DFT results

At the HSE06 level, a $\mathrm{N_{O}}$ center in baddeleyite-type HfO$_{2}$ (O site surrounded by 3 Hf atoms averaging 2.08 Å away, m$_{tot}$(q = +2) = 1 μB, m$_{tot}$(q = +1) = 0 μB, q = +1 not in its ground-state configuration) (remark: it has rearranged away from the named sites; one charge is never the lowest (negative U)) shows a configuration coordinate displacement ΔQ for the +2/+1 transition of 4.83 amu^½ Å and a largest atom displacement on changing charge state, +2/+1 of 0.45 Å.